First-principles data

Calculations on orthorhombic Cd₃STe₂ [Imm2, orthorhombic] with r2SCAN+rVV10 yield a V/N of 31.1 A^3/atom.
Calculations on tetragonal Be₂CdHgS₄ [I4̄, tetragonal] with DFT (PBEsol) yield a single-crystal elastic constant C13 of 61.36 GPa, a single-crystal elastic constant C33 of 94.85 GPa, a single-crystal elastic constant C44 of 44.47 GPa, a Poisson's ratio (Hill) of 0.306, a polycrystalline longitudinal sound velocity of 4.909 km s⁻¹ and an aggregate shear-wave velocity VS of 2.597 km s⁻¹.
Calculations on monoclinic Na₃Eu₂BiS₆ [C2/m, monoclinic] with HSE12s yield a net magnetic moment μ of 1.00 μ_B/atom.
Calculations on tetragonal Cs₂MgSiTe₄ [I4̄2m, tetragonal] with PET-OMat-S (machine-learned potential) yield a bulk modulus K of 15 GPa.
Calculations on rhombohedral Cd₂Fe₃Si [R3̄m, rhombohedral] with HSE06 hybrid DFT yield a V/N of 15.5 A^3/atom.
Calculations on beta-cristobalite silicon dioxide [I4̄2d, tetragonal] (+4.5% biaxial strain in the (110) plane) with Tersoff (force field) yield an elastic strain energy of 20.80 meV atom⁻¹ and a mean in-plane stress (negative in compression) of 4.660 GPa.
With DFT (PBEsol), we obtain for monoclinic TeSe₃O₁₂ [P2, monoclinic] (remark: doubtful) a static relative permittivity of 14.1.
Calculations on tetragonal BeZnGe₂As₄ [I4̄, tetragonal] (-1% uniaxial strain along [110]) with r2SCAN-L yield a theoretical minimum vertical band gap of 0.951 eV.
With DFT (PBEsol), we obtain for rhombohedral RuPdO₂ [R3̄m, rhombohedral] a V/N of 11.2 A^3/atom.
Calculations on cubic gallium(III) nitride (+3% uniaxial strain along [111], other dimensions held) with MS-B86bl yield an elastic strain energy of 8.827 meV atom⁻¹ and a σ (uniaxial, tension positive) of 9.851 GPa.
Calculations on HfMoSn [I4mm] with r2SCAN meta-GGA yield a crystal density of 11.34 g/cc, an average nearest-neighbor distance ⟨dNN⟩ of 2.895 Å, a lattice constant a of 3.545 Å, a lattice constant c of 9.165 Å and a mean distance d_avg of the 10 nearest atoms from the Mo site of 2.945 Å.
Calculations on InGeTe2 [R-3m] (+1% uniaxial strain along [1-100]) with r2SCAN+SOC yield a DOS within ~0.2 eV of EF of 0.391 states/eV per atom, an average band velocity magnitude at EF of 7.587 10⁵ m/s, an elastic strain energy of 0.456 meV atom⁻¹ and a σ (uniaxial, tension positive) of 0.499 GPa.
With HISS, we obtain for orthorhombic Hg₃ZnSe₂Te₂ [Amm2, orthorhombic] (on the lattice of Cd3ZnSe2Te2) a theoretical minimum vertical band gap of 0.536 eV.
Calculations on L12 NbRh₃ (-3% biaxial strain in the (111) plane) with HISS yield a lowest optical-branch frequency at the BZ center (negative for an imaginary mode) of 147.9 cm^-1.
Calculations on monoclinic PbHg₂S₃ [Cc, monoclinic] with DFT (PBEsol) yield a me* of 0.30 m₀.
Calculations on rhombohedral Li₇TaO₆ [R3, rhombohedral] (-1.2% biaxial strain in the (0001) plane) with PET-OMat-S+D3(BJ) (machine-learned potential) yield a V/N of 8.9 A^3/atom.
With DFT (PBEsol), we obtain for Sc3GaAlN5 [I4mm] (on the lattice of Sc3InAlN5) (remark: without LO-TO splitting) a highest optical phonon frequency at Γ of 707 cm^-1.
With GFN1-xTB (tight binding), we obtain for trigonal B₄P₂AsSb [P3m1, trigonal] a lowest optical-branch frequency at the BZ center (negative for an imaginary mode) of 83.68 cm^-1.
Calculations on La2CrMoO8 [C2] (+3% uniaxial strain along [001]) with r2SCAN meta-GGA yield a V/N of 13.7 A^3/atom.
With r2SCAN meta-GGA, we obtain for rhombohedral Sr₂BiI [R3̄m, rhombohedral] a me* of 0.39 m₀.
Calculations on tetragonal MgPt₂In [P4/mmm, tetragonal] with HSE06 hybrid DFT yield a DOS within ~0.2 eV of EF of 0.224 states/eV per atom, a single-crystal elastic constant C11 of 158.2 GPa, a single-crystal elastic constant C12 of 163.3 GPa, a single-crystal elastic constant C13 of 98.65 GPa, a single-crystal elastic constant C33 of 272.4 GPa and a single-crystal elastic constant C44 of 69.16 GPa.
With DFT (PBEsol), we obtain for cubic Ti₃GaC [Pm3̄m, cubic] a theoretical VBM–CBM gap of 0.00 eV.
With DFT-LDA, we obtain for tetragonal Rb₂ZnGeS₄ [I4̄2m, tetragonal] (on the lattice of Rb2ZnGeSe4) a lowest optical-branch frequency at the BZ center (negative for an imaginary mode) of 36.68 cm^-1.
Calculations on orthorhombic ordered GeS₁.₅Te₀.₅ [Pmn2₁, orthorhombic] (on the lattice of Sn2S3Te) with HSE06 hybrid DFT yield a theoretical VBM–CBM gap of 0.00 eV.